{"compound": "freestanding (010)-oriented nonpolar Pbcn ZrO2 thin film with a thickness of 6 cation layers", "system": "indexed on a 5.0 × 5.6 × 5.2 Å cell, with 1 H2O taken up on each face per 26 Å² cell", "method": "one-shot HSE06 on r2SCAN+rVV10 orbitals and geometries", "remark": "the same calculation in r2SCAN+rVV10 missed its lab check; the Pbcn crystal isn't quite a minimum; the bare film is only metastable; it may have no barrier to the lower form; only metastable", "E_ads per H2O on the clean slab (negative if exothermic) [eV]": -3.124}
{"compound": "short-circuited metal-insulator-metal stack (metal: Mo(110), insulator: wurtzite Al0.67Sc0.33N(0001))", "system": "8 cation planes thick, ordered alloy with zigzag chains of the rarer cation, bcc Mo strained to fit the film, single domain, with Mg in place of all the outermost cations at its top interface, polarized away from the top interface, at the interface that the polarization points toward", "method": "r2SCAN+rVV10", "remark": "not checked against measurements", "film–electrode spacing, measured from the outermost cations to the first electrode plane [angstrom]": 2.58, "out-of-plane buckling of the electrode's atomic layer adjacent to the film [angstrom]": 0.42, "net charge of the nearer electrode half by Bader partitioning, normalised to interface area [e/nm²]": -3.15, "average net charge on the film's outermost nitrogen atoms from Bader analysis [e]": -2.22, "maximum N–cation rumpling at the film's termination (positive for N outward) [angstrom]": -0.33}
{"compound": "fluorinated rutile SnO2(110), with 4.7 terminal F and 4.7 bridging F per nm²", "system": "surface F atom (bonded to Mo of the adsorbate; 0.9 Å above the adsorbate-free surface's top heavy atom) beside reacted MoO2Cl2 (turned into Cl2FMoO2 (with F from the slab, on F and Sn)), coverage 0.78 per nm²", "method": "HSE06 ΔSCF on r2SCAN+rVV10 geometries", "remark": "its lab check passed, but had no case like this; other products may be lower", "EB(F 1s) (adsorbate-free surface E_vac = 0, calibrated to one experimental line) [eV]": 690.69}
{"compound": "amorphous In-Ga mixed oxide with a molar In-to-Ga ratio of 1:2", "system": "In atom (bonded to 5 O and 1 H; to 5 O without the defect; 2.04 Å from the defect) at an O vacancy holding one H (charge +1; as H on metal; the missing O was bonded to 3 In and 1 Ga; nearest metals Ga at 1.9 Å, In at 2.1 Å, In at 2.3 Å, In at 2.7 Å and In at 3.6 Å)", "method": "HSE06 on r2SCAN geometries", "remark": "such values missed their lab check, which had only other elements; a learned potential made the glass", "quadrupole coupling constant C_Q of ¹¹⁵In [MHz]": 193}